DFT results

crystal & space group & functional & a [Å] & c-axis lattice parameter [Å] & density [g/cc] & mean NN distance [Å] \\
\hline
Sc$_2$InAlO$_6$ & R3, rhombohedral & DFT (LDA) & 5.174 & 13.87 & 5.079 & 1.960 \\